Simulation summary

| Formula | Symmetry | Method | Remark | Result |
|---|---|---|---|---|
| PtNiV6 | Pm-3 | PET-OMat-S (machine-learned potential) | without LO-TO splitting | highest-frequency Γ mode without LO–TO splitting 334 cm⁻¹ |
| CrHf2N | P-3m1 | rMGGAC | - | density of electronic states g(E) within roughly 0.4 eV on either side of the Fermi level 0.480 states/eV per atom; largest single-site spin moment (m_max) 2.928 μB |